First-principles data

[PBEsol] Ta3Ti2C5 (#12), Nb dopant on a Ta site (Nb_Ta) (site 1 of 2), dopant: Nb, 16.7%: cell parameter a = 10.29 Å, b-axis lattice constant = 3.106 Å, unit-cell edge length c = 7.609 Å, average distance from the impurity site to the 6 nearest atoms = 2.211 Å, relative variation of the volume per atom = -0.012 %
[PBE] Cs2Ca2Br5Cl (#139): K0 = 20 GPa
[PBE] tantalum metal, (001)-cut slab, approximately 10 Å thick, with Fe on the outermost Ta sites (remark: doubtful): mean nearest-neighbour distance = 2.679 Å, thickness between the outermost atoms = 7.252 Å, nearest-neighbor distance between a substituted site and the rest of the film = 2.604 Å
[r2SCAN] Al2Cu, (100) film, about 9 Å thick: electronic density of states near the Fermi level (within about 0.2 eV) = 0.266 states/eV per atom
[HSE06] (010) YScInN3 surface (#44), film 7.1 angstroms in thickness: electron affinity (EA) = 2.07 eV
[PBEsol] GaScAl2O6 (R3): hole effective mass (harmonic mean over directions) = 1.624 m0, ΔH_mix relative to GaAl3O6 (R3) and GaSc3O6 (R3) = 33.85 meV/atom
[r2SCAN] Mg2Zn3S5 (R3m), (11-20) surface, 3.9 Å film: electron affinity (EA) = 2.97 eV
[PBE] cementite (Fe3C) (Pnma), (100) surface, 7.5 Å film: mean nearest-neighbour distance = 1.959 Å, film thickness (nucleus to nucleus) = 6.730 Å, min. internuclear distance = 1.840 Å